Crystal; Case; Theory; Remark; Zr 3d5/2 core-level shift with respect to the substrate line [eV]; Zr 3d5/2 core-level shift excluding final-state screening, relative to the same line of the substrate [eV]; Final-state (screening) contribution to the Zr 3d5/2 binding energy shift from the substrate line [eV]
bare monoclinic ZrO2(-111); "surface Zr atom (bonded to 6 O, and to F of the adsorbate; 1.1 Å below the adsorbate-free surface's top heavy atom; one of 2 alike) beside intact adsorbed hexafluorobutadiene, coverage 0.75 per nm²"; r2SCAN ΔSCF on r2SCAN+rVV10 geometries; "its lab check passed, but had no case like this; at best metastable, as a reacted form is lower; less sure for a transition metal in a compound"; 0.14; 0.11; 0.03